First-principles data

Within ωB97M-V//ωB97X-D3(BJ), the gas-phase dissociation HfCp(NMe2)⁻ → HfCp + NMe2⁻ (remark: not checked against measurements) is found to have an E_diss at 0 K of 3.66 eV.